{"compound": "KRb₅I₆", "space_group": "C2/m, #12", "method": "r2SCAN+rVV10", "me*[001] [mₑ]": 0.34, "electron effective mass perpendicular to the bc plane [mₑ]": 0.34, "electron effective mass along the b axis [mₑ]": 0.35}
{"compound": "GaIn₂LiF₆", "space_group": "Fm3̄m, #225", "method": "hybrid DFT (HSE06)", "calculated band gap [eV]": 3.80}
{"compound": "Pb6LaO7Br", "space_group": "Cmcm", "method": "r2SCAN+rVV10", "Br quadrupolar coupling magnitude [MHz]": 25.7, "highest pure quadrupole resonance frequency of bromine [MHz]": 13.3}
{"compound": "Mo₆CdS₈", "space_group": "R3̄, #148", "method": "DFT (r2SCAN)", "resistivity–mean free path product along the worst axis [×10⁻¹⁶ Ω m²]": 34.5}
{"compound": "TbCmV₂O₈", "space_group": "I4̄m2, #119", "method": "DFT (r2SCAN)", "valence band effective density of states Nv at room temperature [cm^-3]": 1.5e+21, "separation of the two highest valence bands in the VBM spin channel [eV]": 0.00, "energy offset to the valence-band maximum of the other spin channel [eV]": 0.86}
{"compound": "Hg₂KBr₅", "space_group": "P2₁/m, #11", "method": "r2SCAN+rVV10", "mean Bader basin volume V_Bader of K [Å^3]": 24.6, "mean Bader basin volume V_Bader of Hg [Å^3]": 25.0, "mean Bader basin volume V_Bader of Br [Å^3]": 37.2}
{"compound": "PaLaN₂Se", "space_group": "I4mm, #107", "method": "hybrid DFT (HSE06)", "calculated band gap [eV]": 2.49}
{"compound": "NiTl₂Cl₃F", "space_group": "Immm, #71", "method": "r2SCAN+U", "formation energy per atom [eV atom⁻¹]": -1.36}
{"compound": "Zn₄Ni₂Ca₃", "space_group": "C2/m, #12", "method": "DFT (r2SCAN)", "distance between the nearest nickel and zinc atoms [Å]": 2.38, "distance between the nearest calcium and nickel atoms [Å]": 2.91, "distance between the nearest calcium and zinc atoms [Å]": 3.08}
{"compound": "ZrNiPr₂O₆", "space_group": "P2₁/c, #14", "method": "r2SCAN+U shifted to the HSE06 gap", "refractive index at 589 nm at 24° to the c axis": 2.10, "refractive index along the b axis at 589 nm": 2.14, "refractive index at 589 nm for light polarized at 11° to a": 2.14}
{"compound": "Ag₆ScCa", "space_group": "C2/m, #12", "method": "DFT (r2SCAN)", "Ag–Ag nearest-neighbor distance [Å]": 2.91, "distance between the nearest scandium and silver atoms [Å]": 2.92, "distance between the nearest calcium and silver atoms [Å]": 3.02}
{"compound": "GaCa₃Ge₃", "space_group": "Imm2, #44", "method": "DFT (r2SCAN)", "Ca 3d contribution to N(EF) in states per eV per Ca atom": 0.37, "Ga 4s contribution to N(EF) in states per eV per Ga atom": 0.066, "Ga 4p contribution to N(EF) in states per eV per Ga atom": 0.33, "Ge 4s contribution to N(EF) in states per eV per Ge atom": 0.035, "Ge 4p contribution to N(EF) in states per eV per Ge atom": 0.23}
{"compound": "IrCo₂Nb", "space_group": "P4/mmm, #123", "method": "DFT (r2SCAN)", "DOS at EF with SOC [per eV per atom]": 0.57, "E_coh (SOC) [eV atom⁻¹]": 5.75}
{"compound": "YKHP₃O₁₀", "space_group": "P1̄, #2", "method": "DFT (r2SCAN)", "mean Bader basin volume V_Bader of K [Å^3]": 20.7, "mean Bader basin volume V_Bader of Y [Å^3]": 12.0, "mean Bader basin volume V_Bader of H [Å^3]": 1.3, "mean Bader basin volume V_Bader of P [Å^3]": 2.8, "mean Bader basin volume V_Bader of O [Å^3]": 16.0}
{"compound": "Nb₃Sr₄O₁₀", "space_group": "I4/mmm, #139", "method": "DFT (r2SCAN)", "shear modulus [GPa]": 77.8, "Young's modulus [GPa]": 202, "transverse contraction ratio": 0.30, "theoretical density [g cm⁻³]": 5.61, "B [GPa]": 164, "A^U": 0.49}
{"compound": "gillespite-type CrSrSi₄O₁₀", "method": "r2SCAN+U", "bulk elastic modulus [GPa]": 99}
{"compound": "RbBiMnTe3", "space_group": "P21/m", "method": "r2SCAN+rVV10", "Rb 4p orbital occupancy per atom": 6.0, "mean energy of the filled rubidium 4p states measured from the valence band edge [eV]": -11.03, "Bi 6s orbital occupancy per atom": 2.0, "mean energy of the filled bismuth 6s states measured from the valence band edge [eV]": -10.29, "Bi 6p orbital occupancy per atom": 2.5, "Mn 3d orbital occupancy per atom": 5.4}
{"compound": "IrCo₅", "space_group": "P6̄2m, #189", "method": "DFT (r2SCAN)", "magnetization M [μ_B/atom]": 1.63}
{"compound": "TiCoPtIn", "space_group": "F-43m", "method": "hybrid DFT (HSE06)", "calculated band gap [eV]": 0.00}
{"compound": "C₁₀H₁₀N₄O₆", "space_group": "Fdd2, #43", "method": "r2SCAN+rVV10", "mean atomic volume [Å³ per atom]": 9.2}
{"compound": "CaMgGa4", "space_group": "P-6m2", "method": "DFT (r2SCAN)", "bulk elastic modulus [GPa]": 58}
{"compound": "GaZnCuCo", "space_group": "P4mm, #99", "method": "DFT (r2SCAN)", "imaginary part of the dielectric constant due to interband transitions at 0.5 eV": 53, "imaginary part of the dielectric constant due to interband transitions at 0.75 eV": 28, "imaginary part of the dielectric constant due to interband transitions at 1 eV": 20, "imaginary part of the dielectric constant due to interband transitions at 1.25 eV": 24, "imaginary part of the dielectric constant due to interband transitions at 1.5 eV": 23, "imaginary part of the dielectric constant due to interband transitions at 2 eV": 14}
{"compound": "CsTlBeBr4", "space_group": "P21/m", "method": "r2SCAN+rVV10", "effective mass of holes at 4° to the a-axis [mₑ]": 0.55, "hole effective mass at 4° from the c* axis [mₑ]": 4.5, "b-axis hole effective mass [mₑ]": 6.1}
{"compound": "ZrCu₃K₂F₁₂", "space_group": "C2, #5", "method": "r2SCAN+U", "mean atomic volume [Å³ per atom]": 16.5}